DFT results

According to HSE06, Cu_Si + H near the SiO2/Si(001) interface (d_int = 3.6 Å (in Si, from interface #1)) (remark: one site in one model; not checked against measurements) has a binding energy (positive = bound) relative to interstitial H located 7.1 Å into the Si, with the Fermi level at the Si valence band maximum of 1.47 eV, a binding energy with respect to the hydrogen interstitial 7.1 Å deep in the silicon (positive when bound) for a Fermi level in the middle of the silicon band gap of 1.77 eV and a BE vs. interstitial H at depth 7.1 Å in Si (E_F at Si CB edge, positive = bound) of 1.59 eV.